Relaxed structures from a DFT study of a neutral Sb atom on Si's site in clean Si(001)-2×1, strained by −1.5% in its plane

They can include metastable forms and reference structures, such as a clean host or a free molecule. Learned potentials proposed many of the starting structures, and made any amorphous part.

A slab (H32SbSi223, net moment 1 μB), relaxed in r2SCAN+rVV10 with the first 64 atoms held:
256
Lattice="15.1441 0 0 0 15.1441 0 0 0 32.5" pbc="T T F"
H 1.122 1.893 6
H 2.664 1.893 6
H 4.908 1.893 6
H 6.45 1.893 6
H 8.694 1.893 6
H 10.236 1.893 6
H 12.48 1.893 6
H 14.022 1.893 6
H 1.122 5.679 6
H 2.664 5.679 6
H 4.908 5.679 6
H 6.45 5.679 6
H 8.694 5.679 6
H 10.236 5.679 6
H 12.48 5.679 6
H 14.022 5.679 6
H 1.122 9.465 6
H 2.664 9.465 6
H 4.908 9.465 6
H 6.45 9.465 6
H 8.694 9.465 6
H 10.236 9.465 6
H 12.48 9.465 6
H 14.022 9.465 6
H 1.122 13.251 6
H 2.664 13.251 6
H 4.908 13.251 6
H 6.45 13.251 6
H 8.694 13.251 6
H 10.236 13.251 6
H 12.48 13.251 6
H 14.022 13.251 6
Si 0 1.893 6.98
Si 3.786 1.893 6.98
Si 7.572 1.893 6.98
Si 11.358 1.893 6.98
Si 0 5.679 6.98
Si 3.786 5.679 6.98
Si 7.572 5.679 6.98
Si 11.358 5.679 6.98
Si 0 9.465 6.98
Si 3.786 9.465 6.98
Si 7.572 9.465 6.98
Si 11.358 9.465 6.98
Si 0 13.251 6.98
Si 3.786 13.251 6.98
Si 7.572 13.251 6.98
Si 11.358 13.251 6.98
Si 0 0 8.354
Si 3.786 0 8.354
Si 7.572 0 8.354
Si 11.358 0 8.354
Si 0 3.786 8.354
Si 3.786 3.786 8.354
Si 7.572 3.786 8.354
Si 11.358 3.786 8.354
Si 0 7.572 8.354
Si 3.786 7.572 8.354
Si 7.572 7.572 8.354
Si 11.358 7.572 8.354
Si 0 11.358 8.354
Si 3.786 11.358 8.354
Si 7.572 11.358 8.354
Si 11.358 11.358 8.354
Si 1.893 0 9.722
Si 5.679 0 9.73
Si 9.465 0 9.722
Si 13.251 0 9.73
Si 1.893 3.786 9.722
Si 5.679 3.786 9.73
Si 9.465 3.786 9.722
Si 13.251 3.786 9.73
Si 1.893 7.573 9.722
Si 5.679 7.572 9.73
Si 9.465 7.572 9.722
Si 13.251 7.572 9.73
Si 1.893 11.358 9.722
Si 5.679 11.358 9.729
Si 9.465 11.358 9.722
Si 13.251 11.358 9.73
Si 1.894 1.893 11.093
Si 5.68 1.893 11.106
Si 9.465 1.893 11.093
Si 13.251 1.893 11.107
Si 1.894 5.679 11.092
Si 5.679 5.679 11.106
Si 9.465 5.679 11.092
Si 13.251 5.679 11.106
Si 1.894 9.465 11.093
Si 5.68 9.465 11.106
Si 9.465 9.465 11.093
Si 13.251 9.465 11.107
Si 1.894 13.251 11.092
Si 5.679 13.251 11.106
Si 9.464 13.251 11.092
Si 13.249 13.251 11.105
Si 0.009 1.893 12.473
Si 3.779 1.893 12.474
Si 7.58 1.892 12.474
Si 11.35 1.893 12.474
Si 0.008 5.68 12.472
Si 3.778 5.68 12.473
Si 7.58 5.679 12.473
Si 11.349 5.68 12.473
Si 0.008 9.465 12.473
Si 3.779 9.466 12.474
Si 7.58 9.465 12.474
Si 11.349 9.466 12.474
Si 0.007 13.25 12.47
Si 3.779 13.251 12.473
Si 7.58 13.25 12.473
Si 11.348 13.251 12.473
Si 3.772 -0.001 13.848
Si 7.581 -0.001 13.848
Si 11.34 -0.001 13.848
Si 0.017 3.787 13.846
Si 3.777 3.787 13.847
Si 7.59 3.786 13.847
Si 11.348 3.787 13.848
Si 0.009 7.572 13.847
Si 3.77 7.572 13.848
Si 7.581 7.572 13.848
Si 11.34 7.572 13.848
Si 0.015 11.359 13.846
Si 3.779 11.358 13.849
Si 7.589 11.358 13.848
Si 11.347 11.359 13.848
Si 0.01 15.142 13.845
Si 1.897 3.786 15.246
Si 5.684 3.787 15.195
Si 9.469 3.787 15.249
Si 13.256 3.788 15.194
Si 1.888 7.572 15.248
Si 5.675 7.574 15.198
Si 9.459 7.573 15.25
Si 13.246 7.573 15.194
Si 1.897 11.36 15.245
Si 5.686 11.359 15.198
Si 13.254 11.359 15.194
Si 1.89 15.14 15.244
Si 5.677 15.142 15.199
Si 9.459 15.143 15.25
Si 13.248 15.142 15.191
Si 9.468 11.358 15.251
Si 1.89 1.889 16.625
Si 5.682 1.895 16.559
Si 9.465 1.893 16.633
Si 13.253 1.891 16.552
Si 1.891 5.679 16.633
Si 5.679 5.679 16.56
Si 9.465 5.68 16.635
Si 13.249 5.681 16.558
Si 1.887 9.468 16.629
Si 5.679 9.466 16.563
Si 9.462 9.465 16.637
Si 13.246 9.466 16.557
Si 1.9 13.249 16.634
Si 5.685 13.25 16.567
Si 9.465 13.251 16.637
Si 13.254 13.252 16.559
Si 3.82 1.885 17.96
Si 7.535 1.896 17.974
Si 11.4 1.889 17.963
Si 15.106 1.889 17.964
Si 3.824 5.68 17.97
Si 7.533 5.68 17.973
Si 11.395 5.684 17.973
Si 15.104 5.678 17.97
Si 3.817 9.474 17.964
Si 7.532 9.468 17.978
Si 11.393 9.466 17.972
Si 15.101 9.467 17.966
Si 3.83 13.248 17.977
Si 7.539 13.248 17.983
Si 15.112 13.248 17.966
Si 11.398 13.251 17.969
Si 3.875 0.001 19.346
Si 11.445 0.001 19.342
Si 3.811 3.777 19.33
Si 11.401 3.782 19.333
Si 15.059 3.78 19.338
Si 3.85 7.582 19.334
Si 7.533 7.57 19.349
Si 15.094 7.574 19.34
Si 11.393 11.361 19.344
Si 15.065 11.357 19.343
Si 15.118 15.14 19.338
Si 7.545 0.006 19.35
Si 7.499 3.79 19.352
Si 11.432 7.576 19.352
Si 3.827 11.355 19.356
Si 7.5 11.355 19.364
Si 9.502 0.012 20.605
Si 1.861 3.78 20.596
Si 9.455 3.785 20.604
Si 1.904 7.579 20.594
Si 9.483 7.601 20.616
Si 1.866 11.356 20.605
Si 9.45 11.352 20.62
Si 1.927 15.142 20.6
Si 5.715 0.003 20.835
Si 5.639 3.758 20.815
Si 13.222 3.782 20.825
Si 5.689 7.609 20.816
Si 13.272 7.573 20.837
Si 5.656 11.348 20.848
Si 13.224 11.355 20.824
Si 13.29 15.134 20.821
Si 1.848 5.681 21.932
Si 9.54 5.686 21.921
Si 9.475 13.261 21.949
Si 1.9 1.891 21.953
Si 9.489 1.903 21.965
Si 1.888 9.463 21.958
Si 9.456 9.475 21.992
Si 1.897 13.251 21.954
Si 13.264 1.881 22.229
Si 5.515 5.685 22.158
Si 13.23 5.67 22.242
Si 13.236 9.472 22.245
Si 13.252 13.245 22.24
Si 5.683 13.254 22.247
Si 5.688 1.89 22.264
Si 5.694 9.464 22.286
Si 11.292 1.743 23.517
Si 3.686 1.774 23.519
Si 0.106 1.996 23.501
Si 7.7 1.982 23.514
Si 0.076 5.564 23.5
Si 3.603 5.798 23.506
Si 11.254 5.784 23.533
Si 3.677 9.343 23.513
Si 11.259 9.326 23.531
Si 0.088 9.578 23.503
Si 7.703 9.561 23.536
Si 0.102 13.135 23.504
Si 7.681 13.143 23.5
Si 11.258 13.337 23.502
Si 3.687 13.358 23.509
Sb 7.632 5.651 23.63
Si 10.413 3.741 24.249
Si 2.766 3.769 24.247
Si 0.967 7.571 24.248
Si 10.359 11.334 24.246
Si 2.793 11.353 24.25
Si 0.994 15.136 24.25
Si 8.593 15.124 24.236
Si 8.483 7.757 24.81
Si 0.557 3.782 24.999
Si 3.176 7.572 25.021
Si 0.581 11.355 25
Si 8.153 11.377 24.988
Si 3.204 15.135 25.011
Si 10.798 15.113 25.011
Si 10.866 7.566 25.072
Si 8.239 3.618 25.159

A slab (H32SbSi223, net moment 1 μB), relaxed in r2SCAN+rVV10 with the first 64 atoms held:
256
Lattice="15.1441 0 0 0 15.1441 0 0 0 32.5" pbc="T T F"
H 1.122 1.893 6
H 2.664 1.893 6
H 4.908 1.893 6
H 6.45 1.893 6
H 8.694 1.893 6
H 10.236 1.893 6
H 12.48 1.893 6
H 14.022 1.893 6
H 1.122 5.679 6
H 2.664 5.679 6
H 4.908 5.679 6
H 6.45 5.679 6
H 8.694 5.679 6
H 10.236 5.679 6
H 12.48 5.679 6
H 14.022 5.679 6
H 1.122 9.465 6
H 2.664 9.465 6
H 4.908 9.465 6
H 6.45 9.465 6
H 8.694 9.465 6
H 10.236 9.465 6
H 12.48 9.465 6
H 14.022 9.465 6
H 1.122 13.251 6
H 2.664 13.251 6
H 4.908 13.251 6
H 6.45 13.251 6
H 8.694 13.251 6
H 10.236 13.251 6
H 12.48 13.251 6
H 14.022 13.251 6
Si 0 1.893 6.98
Si 3.786 1.893 6.98
Si 7.572 1.893 6.98
Si 11.358 1.893 6.98
Si 0 5.679 6.98
Si 3.786 5.679 6.98
Si 7.572 5.679 6.98
Si 11.358 5.679 6.98
Si 0 9.465 6.98
Si 3.786 9.465 6.98
Si 7.572 9.465 6.98
Si 11.358 9.465 6.98
Si 0 13.251 6.98
Si 3.786 13.251 6.98
Si 7.572 13.251 6.98
Si 11.358 13.251 6.98
Si 0 0 8.354
Si 3.786 0 8.354
Si 7.572 0 8.354
Si 11.358 0 8.354
Si 0 3.786 8.354
Si 3.786 3.786 8.354
Si 7.572 3.786 8.354
Si 11.358 3.786 8.354
Si 0 7.572 8.354
Si 3.786 7.572 8.354
Si 7.572 7.572 8.354
Si 11.358 7.572 8.354
Si 0 11.358 8.354
Si 3.786 11.358 8.354
Si 7.572 11.358 8.354
Si 11.358 11.358 8.354
Si 1.893 0 9.722
Si 5.679 0 9.73
Si 9.465 0 9.722
Si 13.251 0 9.73
Si 1.893 3.786 9.722
Si 5.679 3.786 9.729
Si 9.465 3.786 9.722
Si 13.251 3.786 9.73
Si 1.893 7.572 9.722
Si 5.679 7.572 9.73
Si 9.465 7.572 9.722
Si 13.251 7.572 9.73
Si 1.893 11.358 9.722
Si 5.679 11.358 9.73
Si 9.465 11.358 9.722
Si 13.251 11.358 9.73
Si 1.893 1.893 11.093
Si 5.68 1.893 11.106
Si 9.465 1.893 11.093
Si 13.251 1.893 11.107
Si 1.893 5.679 11.092
Si 5.679 5.679 11.106
Si 9.465 5.679 11.092
Si 13.251 5.679 11.107
Si 1.893 9.465 11.092
Si 5.68 9.465 11.106
Si 9.465 9.465 11.093
Si 13.251 9.465 11.107
Si 1.893 13.251 11.092
Si 5.679 13.251 11.106
Si 9.465 13.251 11.092
Si 13.25 13.251 11.105
Si 0.008 1.893 12.474
Si 3.779 1.893 12.473
Si 7.581 1.892 12.473
Si 11.35 1.893 12.474
Si 0.008 5.678 12.473
Si 3.778 5.679 12.473
Si 7.581 5.679 12.473
Si 11.35 5.679 12.474
Si 0.008 9.465 12.474
Si 3.778 9.466 12.472
Si 7.58 9.465 12.474
Si 11.35 9.466 12.474
Si 0.007 13.251 12.471
Si 3.779 13.252 12.473
Si 7.58 13.251 12.473
Si 11.349 13.252 12.473
Si 3.771 0.001 13.847
Si 7.582 -0.001 13.848
Si 11.341 0 13.848
Si 0.016 3.786 13.849
Si 3.777 3.786 13.847
Si 7.591 3.785 13.847
Si 11.349 3.786 13.849
Si 0.009 7.571 13.847
Si 3.769 7.572 13.846
Si 7.582 7.571 13.848
Si 11.341 7.572 13.848
Si 0.014 11.36 13.846
Si 3.777 11.359 13.847
Si 7.589 11.358 13.847
Si 11.347 11.36 13.848
Si 0.01 15.142 13.846
Si 5.676 -0.001 15.197
Si 13.248 -0.001 15.194
Si 1.898 3.785 15.248
Si 5.685 3.784 15.194
Si 9.47 3.785 15.25
Si 13.255 3.786 15.198
Si 1.889 7.572 15.247
Si 5.674 7.573 15.194
Si 9.46 7.572 15.249
Si 13.246 7.571 15.195
Si 1.896 11.362 15.245
Si 5.684 11.36 15.195
Si 9.469 11.359 15.25
Si 13.254 11.359 15.196
Si 1.89 15.142 15.246
Si 9.461 0 15.25
Si 1.891 1.89 16.63
Si 5.684 1.893 16.561
Si 9.469 1.893 16.636
Si 13.252 1.89 16.559
Si 1.892 5.679 16.633
Si 5.679 5.678 16.556
Si 9.469 5.678 16.634
Si 13.249 5.68 16.561
Si 1.886 9.469 16.627
Si 5.678 9.466 16.557
Si 9.464 9.465 16.633
Si 13.246 9.465 16.557
Si 1.899 13.252 16.635
Si 5.682 13.251 16.562
Si 9.466 13.252 16.636
Si 13.253 13.252 16.56
Si 3.823 1.883 17.963
Si 7.538 1.891 17.975
Si 11.401 1.887 17.973
Si 15.107 1.892 17.97
Si 3.826 5.678 17.968
Si 7.534 5.679 17.965
Si 11.396 5.678 17.977
Si 15.106 5.677 17.971
Si 3.817 9.477 17.959
Si 7.531 9.469 17.97
Si 11.393 9.46 17.972
Si 15.101 9.467 17.966
Si 3.83 13.251 17.977
Si 7.535 13.253 17.975
Si 11.398 13.255 17.971
Si 15.111 13.255 17.968
Si 15.112 0.001 19.347
Si 3.808 3.776 19.333
Si 7.501 3.79 19.344
Si 11.404 3.781 19.345
Si 15.056 3.784 19.344
Si 3.847 7.584 19.326
Si 7.538 7.572 19.338
Si 15.091 7.574 19.339
Si 7.493 11.358 19.349
Si 11.398 11.358 19.337
Si 15.069 11.361 19.339
Si 3.877 0 19.352
Si 7.55 -0.001 19.354
Si 11.429 7.572 19.355
Si 3.827 11.357 19.353
Si 11.44 15.142 19.355
Si 1.926 0 20.602
Si 9.497 0.007 20.624
Si 1.859 3.778 20.602
Si 9.448 3.768 20.603
Si 1.903 7.577 20.591
Si 9.477 7.573 20.622
Si 1.868 11.359 20.604
Si 9.445 11.362 20.596
Si 5.721 0.003 20.838
Si 13.286 0.007 20.835
Si 5.645 3.755 20.808
Si 13.228 3.783 20.842
Si 5.694 7.611 20.799
Si 13.271 7.562 20.84
Si 5.659 11.359 20.844
Si 13.229 11.364 20.819
Si 1.852 5.683 21.935
Si 9.595 5.661 21.928
Si 1.9 1.889 21.961
Si 9.535 1.898 21.973
Si 1.894 9.462 21.951
Si 9.475 9.477 21.958
Si 9.477 13.243 21.96
Si 1.902 13.252 21.955
Si 5.505 5.691 22.134
Si 13.262 9.474 22.227
Si 13.26 13.25 22.237
Si 5.692 1.893 22.266
Si 13.237 1.889 22.259
Si 13.221 5.675 22.265
Si 5.686 9.464 22.267
Si 5.695 13.255 22.259
Si 3.692 1.775 23.519
Si 7.718 1.909 23.496
Si 11.259 1.919 23.542
Si 0.097 2.003 23.505
Si 0.08 5.565 23.504
Si 3.611 5.802 23.504
Si 3.678 9.348 23.511
Si 11.278 9.382 23.5
Si 0.102 9.578 23.505
Si 7.694 9.64 23.523
Si 0.109 13.142 23.504
Si 7.694 13.129 23.519
Si 3.693 13.365 23.512
Si 11.275 13.369 23.511
Sb 7.624 5.603 23.622
Si 11.25 5.638 23.567
Si 2.777 3.773 24.247
Si 0.979 7.568 24.248
Si 2.796 11.361 24.248
Si 0.994 0.004 24.253
Si 8.76 7.768 24.339
Si 10.374 11.378 24.262
Si 8.65 15.09 24.253
Si 8.67 3.583 24.849
Si 10.849 0.041 24.96
Si 0.571 3.785 24.999
Si 11.025 3.766 25.008
Si 3.191 7.577 25.021
Si 10.951 7.553 24.978
Si 0.586 11.36 24.999
Si 8.163 11.386 25.045
Si 3.207 15.139 25.015

A slab (H32SbSi223, net moment 1 μB), relaxed in r2SCAN+rVV10 with the first 64 atoms held:
256
Lattice="15.1441 0 0 0 15.1441 0 0 0 32.5" pbc="T T F"
H 1.122 1.893 6
H 2.664 1.893 6
H 4.908 1.893 6
H 6.45 1.893 6
H 8.694 1.893 6
H 10.236 1.893 6
H 12.48 1.893 6
H 14.022 1.893 6
H 1.122 5.679 6
H 2.664 5.679 6
H 4.908 5.679 6
H 6.45 5.679 6
H 8.694 5.679 6
H 10.236 5.679 6
H 12.48 5.679 6
H 14.022 5.679 6
H 1.122 9.465 6
H 2.664 9.465 6
H 4.908 9.465 6
H 6.45 9.465 6
H 8.694 9.465 6
H 10.236 9.465 6
H 12.48 9.465 6
H 14.022 9.465 6
H 1.122 13.251 6
H 2.664 13.251 6
H 4.908 13.251 6
H 6.45 13.251 6
H 8.694 13.251 6
H 10.236 13.251 6
H 12.48 13.251 6
H 14.022 13.251 6
Si 0 1.893 6.98
Si 3.786 1.893 6.98
Si 7.572 1.893 6.98
Si 11.358 1.893 6.98
Si 0 5.679 6.98
Si 3.786 5.679 6.98
Si 7.572 5.679 6.98
Si 11.358 5.679 6.98
Si 0 9.465 6.98
Si 3.786 9.465 6.98
Si 7.572 9.465 6.98
Si 11.358 9.465 6.98
Si 0 13.251 6.98
Si 3.786 13.251 6.98
Si 7.572 13.251 6.98
Si 11.358 13.251 6.98
Si 0 0 8.354
Si 3.786 0 8.354
Si 7.572 0 8.354
Si 11.358 0 8.354
Si 0 3.786 8.354
Si 3.786 3.786 8.354
Si 7.572 3.786 8.354
Si 11.358 3.786 8.354
Si 0 7.572 8.354
Si 3.786 7.572 8.354
Si 7.572 7.572 8.354
Si 11.358 7.572 8.354
Si 0 11.358 8.354
Si 3.786 11.358 8.354
Si 7.572 11.358 8.354
Si 11.358 11.358 8.354
Si 1.893 0 9.722
Si 5.679 0 9.73
Si 9.465 0 9.722
Si 13.251 0 9.73
Si 1.893 3.786 9.722
Si 5.679 3.786 9.73
Si 9.465 3.786 9.722
Si 13.251 3.786 9.73
Si 1.893 7.572 9.722
Si 5.679 7.572 9.73
Si 9.465 7.572 9.722
Si 13.251 7.572 9.73
Si 1.893 11.358 9.722
Si 5.679 11.358 9.73
Si 9.465 11.358 9.722
Si 13.251 11.358 9.73
Si 1.894 1.893 11.093
Si 5.679 1.893 11.106
Si 9.465 1.893 11.093
Si 13.251 1.893 11.107
Si 1.893 5.679 11.092
Si 5.679 5.679 11.107
Si 9.465 5.679 11.092
Si 13.251 5.679 11.106
Si 1.894 9.465 11.093
Si 5.679 9.465 11.106
Si 9.465 9.465 11.093
Si 13.251 9.465 11.107
Si 1.894 13.251 11.092
Si 5.679 13.251 11.106
Si 9.464 13.251 11.092
Si 13.25 13.251 11.106
Si 0.009 1.892 12.473
Si 3.779 1.893 12.474
Si 7.58 1.892 12.474
Si 11.35 1.893 12.474
Si 0.008 5.679 12.472
Si 3.778 5.68 12.474
Si 7.58 5.679 12.474
Si 11.349 5.679 12.473
Si 0.009 9.465 12.473
Si 3.779 9.466 12.474
Si 7.58 9.465 12.474
Si 11.349 9.466 12.474
Si 0.007 13.251 12.47
Si 3.779 13.251 12.474
Si 7.58 13.251 12.473
Si 11.348 13.251 12.473
Si 3.772 0 13.848
Si 7.582 -0.001 13.848
Si 11.34 0 13.848
Si 0.017 3.786 13.846
Si 3.777 3.786 13.848
Si 7.589 3.786 13.847
Si 11.348 3.787 13.848
Si 0.01 7.572 13.846
Si 3.77 7.573 13.849
Si 7.58 7.572 13.849
Si 11.339 7.573 13.847
Si 0.016 11.359 13.845
Si 3.779 11.358 13.85
Si 7.589 11.358 13.848
Si 11.347 11.359 13.849
Si 0.01 15.142 13.846
Si 1.897 3.786 15.247
Si 5.684 3.786 15.195
Si 9.469 3.786 15.249
Si 13.256 3.786 15.193
Si 1.888 7.573 15.248
Si 5.674 7.573 15.198
Si 9.459 7.573 15.25
Si 13.246 7.574 15.192
Si 1.897 11.36 15.246
Si 5.686 11.358 15.199
Si 13.255 11.361 15.193
Si 1.89 15.14 15.245
Si 5.677 15.142 15.199
Si 13.247 15.142 15.192
Si 9.46 -0.001 15.25
Si 9.468 11.359 15.251
Si 1.89 1.889 16.627
Si 5.681 1.893 16.56
Si 9.465 1.893 16.634
Si 13.252 1.891 16.554
Si 1.892 5.679 16.633
Si 5.679 5.678 16.56
Si 9.463 5.679 16.634
Si 13.251 5.681 16.555
Si 1.888 9.468 16.63
Si 5.68 9.465 16.564
Si 9.46 9.466 16.636
Si 13.247 9.467 16.555
Si 5.684 13.25 16.566
Si 1.901 13.25 16.635
Si 9.465 13.251 16.637
Si 13.253 13.252 16.559
Si 3.82 1.884 17.962
Si 7.535 1.894 17.975
Si 11.399 1.889 17.966
Si 15.105 1.889 17.966
Si 3.824 5.68 17.971
Si 7.532 5.681 17.974
Si 11.396 5.681 17.967
Si 15.104 5.679 17.968
Si 3.818 9.472 17.965
Si 7.533 9.466 17.981
Si 11.394 9.471 17.968
Si 15.101 9.469 17.966
Si 3.83 13.246 17.979
Si 7.538 13.247 17.981
Si 11.398 13.251 17.971
Si 15.112 13.252 17.966
Si 3.873 -0.001 19.348
Si 7.541 0.003 19.35
Si 11.442 0 19.344
Si 3.812 3.777 19.332
Si 11.396 3.785 19.335
Si 15.059 3.782 19.338
Si 3.856 7.581 19.336
Si 11.434 7.576 19.339
Si 15.101 7.575 19.339
Si 11.389 11.361 19.347
Si 15.068 11.362 19.34
Si 15.114 15.142 19.343
Si 7.495 3.789 19.35
Si 7.534 7.568 19.353
Si 3.833 11.353 19.358
Si 7.498 11.356 19.362
Si 9.497 0.004 20.606
Si 1.861 3.779 20.595
Si 9.449 3.782 20.604
Si 1.91 7.579 20.597
Si 9.495 7.596 20.607
Si 9.445 11.35 20.624
Si 1.869 11.356 20.602
Si 1.925 15.142 20.602
Si 5.713 -0.001 20.836
Si 5.639 3.759 20.818
Si 13.219 3.783 20.824
Si 5.689 7.606 20.824
Si 13.27 7.576 20.825
Si 13.226 11.367 20.818
Si 13.285 15.138 20.827
Si 5.66 11.341 20.854
Si 1.852 5.679 21.933
Si 9.508 5.686 21.923
Si 1.897 1.892 21.954
Si 9.481 1.897 21.96
Si 1.898 9.466 21.958
Si 9.428 9.466 21.984
Si 1.896 13.249 21.954
Si 9.468 13.258 21.959
Si 13.258 1.888 22.235
Si 5.535 5.68 22.17
Si 13.247 5.679 22.234
Si 13.265 9.475 22.226
Si 5.683 13.249 22.248
Si 13.249 13.249 22.247
Si 5.685 1.887 22.261
Si 5.719 9.461 22.298
Si 3.684 1.775 23.518
Si 11.278 1.755 23.512
Si 0.103 2.001 23.504
Si 7.694 1.978 23.51
Si 0.084 5.565 23.504
Si 11.259 5.723 23.51
Si 3.612 5.794 23.504
Si 3.691 9.345 23.511
Si 11.275 9.433 23.483
Si 0.102 9.584 23.506
Si 0.102 13.135 23.505
Si 7.673 13.13 23.514
Si 3.686 13.355 23.508
Si 11.254 13.361 23.513
Si 7.721 9.45 23.57
Sb 7.634 5.725 23.663
Si 2.767 3.771 24.249
Si 0.976 7.574 24.247
Si 0.991 15.139 24.249
Si 8.585 15.118 24.24
Si 10.363 3.726 24.273
Si 2.796 11.349 24.251
Si 10.321 11.384 24.268
Si 10.45 7.601 24.655
Si 0.557 3.783 25.005
Si 3.183 7.573 25.013
Si 8.117 11.332 24.975
Si 0.583 11.36 25.007
Si 3.201 15.134 25.007
Si 10.791 15.133 25.016
Si 8.186 3.637 25.147
Si 8.115 7.763 25.218
